At the HSE06 hybrid DFT level, monoclinic C10H12Cl2O4 (space group P2_1/c) shows a calculated bandgap of 3.52 eV. According to HSE06 hybrid DFT, tetragonal Cd4TeSe2S (space group I-42m) has a calculated bandgap of 1.56 eV. According to HSE06 hybrid DFT, rhombohedral Ra2La2MgTi3O12 (space group R-3m) has a calculated bandgap of 3.92 eV. At the r²SCAN+rVV10 level, monoclinic C6H6N2S (space group P2_1/c) shows a calculated bandgap of 2.45 eV. At the HSE06 hybrid DFT level, triclinic LaVON2 (space group P1) shows a calculated bandgap of 1.84 eV. According to HSE06 hybrid DFT, monoclinic MgZn4Co6O16 (space group Cm) has a calculated bandgap of 0.83 eV. At the HSE06 hybrid DFT level, rhombohedral HfHTeBr (space group R3m) shows a calculated bandgap of 2.14 eV. According to HSE06 hybrid DFT, Na3Sc2SbSe6 (space group C2/m) has a calculated bandgap of 2.40 eV. According to HSE06 hybrid DFT, rhombohedral Na2N2F (space group R-3m) has a calculated bandgap of 0.00 eV. According to HSE06 hybrid DFT, orthorhombic ordered TlBr0.25Cl0.75 (space group Pmmm) has a calculated bandgap of 2.47 eV. At the HSE06 hybrid DFT level, monoclinic Cu3Ti2Nb2O12 (space group C2/m) shows a calculated bandgap of 3.01 eV. At the r2SCAN meta-GGA level, orthorhombic Cu2Ag2Au7 (space group Imm2) shows a calculated bandgap of 0.00 eV.